otherwise H-covered 4H-SiC(000-1) with bilayer steps, reaction CH3Cl(g) → CH3* + Cl* (dissociative adsorption; CH3 goes to the C atom and Cl to the Si atom) at an atom of a step's edge and a top atom bonded to it (bare Si and bare C), 2.62 nm² cell / r2SCAN+rVV10 (remark: this method missed its lab check on barriers) / surface reaction barrier from the adsorbed reactant, E$_{act}$ 0.81 eV / relative energy of the transition state (zero = separated reactants) 0.22 eV / E$_{a}$,rev 4.30 eV / E$_{a}$,overall (largest energy increase from any state to a later one) 0.81 eV
NH$_{2}$/NH$_{3}$-terminated AlN(0001), with NH$_{2}$ on 3/4 and NH$_{3}$ on 1/4 of the topmost Al atoms, reaction Ru(acac)2(CO)2 → Ru(acac)2(CO)* + CO (Ru(acac)2(CO)2 = bis(acetylacetonato)dicarbonylruthenium), 1.00 nm² cell / rev-vdW-DF2//r2SCAN+rVV10 (remark: r2SCAN+rVV10 missed its lab check on barriers; crowded by its periodic images; the polar slab has an unscreened field) / E$_{TS}$ − E$_{IS}$, with the adsorbed state as initial state (IS) 2.12 eV
otherwise bare Si(001)-2×1 surface with a full top layer of Ge atoms, reaction BH3(g) → BH2* + H* (dissociative adsorption) at the two atoms of one dimer (bare Ge and bare Ge), 2.36 nm² cell / r2SCAN+rVV10 (remark: this method missed its lab check on barriers) / surface reaction barrier from the adsorbed reactant, E$_{act}$ 0.12 eV / relative energy of the transition state (zero = separated reactants) -1.39 eV / E$_{a}$,rev 0.10 eV
amorphous SiO$_{2}$ (4.1 OH/nm²), etch step (*O)2SiF2 + HF(g) + H2O(g) → (*O)SiF3 + *OH + H2O(g) (HF breaking the Si-O back bond, with H2O as the proton's relay), at a site where one Si atom starts bonded to F at 1.58, F at 1.58, O at 1.59, O at 1.61 Å, 1.45 nm² cell / ωB97M-V//r2SCAN+rVV10 (remark: r2SCAN+rVV10 missed its lab check on barriers; one patch of a glass that a learned potential made; one site of one small amorphous model; the reference surface relaxed to a lower form; the surface is metastable, as it has a lower form) / forward activation barrier starting from the adsorbed reactant 0.71 eV / apparent activation barrier relative to the separated reactants -0.45 eV / reverse activation energy from an intermediate 0.67 eV
clean (100) surface of TiN, reaction Ru(dmbd)(CO)3 → RuC9H10O3* (in which its C bonds to the surface's N; Ru(dmbd)(CO)3 = tricarbonyl(2,3-dimethylbutadiene)ruthenium), 1.16 nm² cell / RPBE//r2SCAN+rVV10 (remark: r2SCAN+rVV10 missed its lab check on barriers) / E$_{TS}$ − E$_{IS}$, with the adsorbed state as initial state (IS) 0.76 eV / ΔE$_{TS}$ (vs. separated reactants) 1.42 eV
adsorbate-free Si(001)-(2×1), reaction SiHCl(g) → SiHCl* (addition to dangling bonds; the Si atom bridges the two sites) at neighbouring atoms of two dimers in one row (bare Si and bare Si), 2.36 nm² cell / r2SCAN+rVV10 (remark: this method missed its lab check on barriers; a state with two lone dangling bonds may have a lower, spin-polarized form; no saddle was found) / ΔE‡ (from the start of the path) 0.00 eV
amorphous WO$_{3}$ with an OH density of 4.1 nm⁻², as a model of native W oxide, reaction aniline → NHPh* + H* (by N-H scission), 1.46 nm² cell / rev-vdW-DF2//r2SCAN+rVV10 (remark: r2SCAN+rVV10 missed its lab check on barriers; one patch of a glass that a learned potential made) / E$_{TS}$ − E$_{IS}$, with the adsorbed state as initial state (IS) 1.62 eV / ΔE$_{TS}$ (vs. separated reactants) 0.64 eV
pristine anatase TiO$_{2}$(101), etch step Br2(g) → Br (on 1 O) + Br (on 1 Ti) (Br2 breaking its Br-Br bond), 1.16 nm² cell / RPBE//r2SCAN+rVV10 (remark: not checked against measurements; a lower path may exist) / E(TS) − E(adsorbed reactants) 1.34 eV / transition state energy E$_{TS}$ referenced to the free reactants 1.48 eV / E$_{a}$,rev 0.35 eV / overall activation barrier ΔE‡ (largest uphill difference between any state and a subsequent one) 1.48 eV